Calculated properties

At the r2SCAN+U level, AgPu2F8 (P-1) shows a net magnetic moment μ of 0.82 Bohr magnetons per atom.
At the r2SCAN+rVV10 level, NiFeTe2 (P-4m2) shows a net magnetic moment μ of 0.00 Bohr magnetons per atom.
At the r2SCAN level, CeOs2Si2 (I4/mmm) shows a net magnetic moment μ of 0.20 Bohr magnetons per atom.
According to r2SCAN+U+rVV10, KTi2Br6 (C2/m) has a net magnetic moment μ of 0.33 Bohr magnetons per atom.
At the r2SCAN level, FeNiRh2 (I4/mmm) shows a net magnetic moment μ of 0.00 Bohr magnetons per atom.
According to r2SCAN, VCuZn (Cmme) has a net magnetic moment μ of 0.00 Bohr magnetons per atom.
According to r2SCAN, MnRuSi2 (P4/mmm) has a net magnetic moment μ of 0.14 Bohr magnetons per atom.
According to r2SCAN+rVV10, C22H24CuN6O10 (P-1) has a net magnetic moment μ of 0.02 Bohr magnetons per atom.
According to r2SCAN+U, BaGa3Cr9O19 (P63mc) has a net magnetic moment μ of 0.00 Bohr magnetons per atom.
At the r2SCAN level, Ba2CoN2 (C2/m) shows a net magnetic moment μ of 0.00 Bohr magnetons per atom.
According to r2SCAN, CaLaMgZn (P4mm) has a net magnetic moment μ of 0.07 Bohr magnetons per atom.
According to r2SCAN, Rb2Mg3NpF12 (R-3m) has a net magnetic moment μ of 0.17 Bohr magnetons per atom.